Calculated properties

We ran DFT-r2SCAN on trigonal ordered Sn₀.₇₅Si₀.₂₅O₂ in P3m1 (remark: doubtful: the cell and its end members may not have kept one structure) and found that its energy of mixing from SiO2 and SnO2 in the P63/mmc structure is 47.19 meV/atom.